DFT results

Ti3Pd5 in P4/mmm, No. 123, (110) plane strained biaxially by -0.8% | HSE12s | calculated band gap: 0.00 eV
Sr2AgAuBi2 in Cm | r2SCAN | calculated band gap: 0.00 eV
AgHg2BS4 in I-4, No. 82, in the unit cell of AgHg2BSe4 | HSE06 | calculated band gap: 0.82 eV
Cd2AlBiO6 in R3, No. 146 | AM05 | calculated band gap: 0.44 eV
NbRh3 in Pm-3m, +3% biaxial strain in the (110) plane, other dimensions held | PBEsol | calculated band gap: 0.00 eV
Li2Tl2STe2Se in C2, No. 5 | r2SCAN | calculated band gap: 1.07 eV
SrCdSi in I-4m2, No. 119 | HSE12s | calculated band gap: 0.00 eV
Sc4Sb3Se in Pmm2, No. 25 | LDA | calculated band gap: 0.00 eV
BaCa2Zn3O3S3 in R3 | evGW@r²SCAN | calculated band gap: 4.69 eV
Sr2Li2CoO2S2 in I4/mmm, No. 139, uniaxially strained by -0.75% along [001] | PBEsol+DMFT | calculated band gap: 1.86 eV
Rb2PdF5 in P4/mmm, No. 123, at p = 2.5 GPa | HSE06 | calculated band gap: 0.00 eV
Sn7C in Pm | HSE12s | calculated band gap: 0.00 eV
BeCdPb2P4 in I-4, on the lattice of BeCdSn2P4 | r²SCAN+SOC | calculated band gap: 0.19 eV
CsK4CuO2Se in P4/mmm, -1.5% uniaxial strain along [001] | HSE06 | calculated band gap: 2.58 eV
Fe2PtPd in P4/mmm, +2.4% biaxial strain in the (001) plane, other dimensions held | HISS (remark: doubtful: it relaxed to a cell whose proportions differ from the given one's by over 8%) | calculated band gap: 0.00 eV
Al2NP in R3m, No. 160, at p = 10 GPa | LDA | calculated band gap: 0.00 eV